Simulation summary

With GGA-PBEsol, we obtain for LuLiH2F2 in R3m, rhombohedral (at 8 GPa) a calculated Eg of 3.45 eV.